DFT results

r2SCAN gives Sc2RhSn6 in Cmmm a shear modulus of 37.1 GPa, an E-modulus of 95.4 GPa, a Poisson coefficient of 0.29, a theoretical density of 7.29 g/cc, a modulus of hydrostatic compression of 73.9 GPa and an A^U of 0.40. r2SCAN predicts that CaCuBN in P4/nmm, tetragonal has a bulk modulus of 120 GPa.